| compound | system | theory | remark | deformation energy of the sheet [eV] |
|---|---|---|---|---|
| free-standing monolayer 1H-MoS2 with a 21.8°, Mo-Mo-bonded 5-7 tilt boundary and one adsorbed Sb atom | at the energy maximum along the penetration reaction coordinate | r2SCAN+rVV10 | the saddle is unconfirmed | 3.09 |